compound & space group & system & theory & result \\
\hline
IrSn$_2$ & Fm$\bar{3}$m & (001)-plane biaxial strain: +0.8% & HLE17 & density of states within about 0.2 eV of the Fermi level 0.408 states/eV per atom; mean Fermi velocity 7.973 10⁵ m/s \\
LaPdPtGe$_2$ & I$\bar{4}$m2 & at the lattice parameters of CaPdPtGe$_2$ & r²SCAN+SOC & density of states within about 0.2 eV of the Fermi level 0.579 states/eV per atom \\
W$_2$Mo$_2$NbCrC$_6$ & Cm & (001)-plane biaxial strain: -2.4% & HSE06 & computed band gap 0.00 eV \\
MnIrCoSn & F-43m & - & MVS & net magnetic moment 1.28 μB per atom \\